Calculations on Eu2PtH4 (I4/mmm) with r²SCAN yield an E_form of -0.75 eV atom⁻¹.